First-principles data

[r²SCAN+D3(BJ)] Cl3F3SiSn (No. 12): mean distance from the Sn site to its 3 nearest neighbours = 1.969 Å